| compound | symmetry | system | theory | remark | result |
|---|---|---|---|---|---|
| ordered SnSi₂.₅Ge₀.₅C₃ | R3m, No. 160 | nitrogen at the carbon position (N_C) (site 4 of 6), on 1 of 18 sublattice sites | r²SCAN+SOC | doubtful: it includes the strain energy of another functional's geometry | substitution energy 0.44 eV |
| In5GaSe4S2 | P3m1 | Cl substituting for S (site 2 of 2), 1 in 6 | r²SCAN+D3(BJ) | - | lattice constant a 3.938 Å; lattice constant c 24.86 Å; mean distance from the doped site to its 3 nearest neighbours 2.720 Å; change in volume per atom 0.819 % |
| Fe₂Ni₃ | C2/m, No. 12 | - | RPA@PBEsol | doubtful: it includes the strain energy of another functional's geometry | energy of formation -0.08 eV/atom |
| CsKCd2Sb2 | P-3m1 | (11-20) surface, 7.2 Å film | HISS | - | electron affinity 2.99 eV |